DFT results

Within LAK, Cs2KRbMg2Cd2Sb4 (Fmm2, no. 42) (uniaxial [100] strain of +2.4%) is found to have an electron effective mass of 0.19 electron masses. Within r²SCAN, LaLuO3 (Pnma, no. 62) is found to have an electron effective mass of 2.16 electron masses. Within TASK, Cu2Bi2O2SSe (P4mm) is found to have an electron effective mass of 0.34 electron masses. ZnTa2O6 (P42/mnm, no. 136) was studied in TASK (remark: doubtful), where its electron effective mass equals 2.70 electron masses. Hf2CN4 (P-3m1, no. 164) (+1% (0001) biaxial strain) was studied in LDA, where its electron effective mass equals 1.13 electron masses. CO2 (Pbcn, no. 60) was studied in LDA, where its electron effective mass equals 0.90 electron masses. Within PBEsol+D3, MgLi2PbS4 (I-42m, no. 121) is found to have an electron effective mass of 0.30 electron masses. Within LDA, Ba4Ge2N4Br2ICl (P1, no. 1) is found to have an electron effective mass of 0.40 electron masses.